Calculated properties

rev-vdW-DF2 run on Pt(cyclo[C(CH2)CHCHCHCH]) adsorbed on Si-terminated PtSi(011) (axes b < a < c) finished: d_min(Pt–Si), adsorbate Pt to surface Si = 2.30 Å, nearest-neighbour distance from adsorbate Pt to surface Pt = 2.81 Å, d_min(C–Si), adsorbate C to surface Si = 1.95 Å, largest C-C bond length inside the adsorbate = 1.49 Å, maximum Pt-C bond length within the adsorbate = 2.40 Å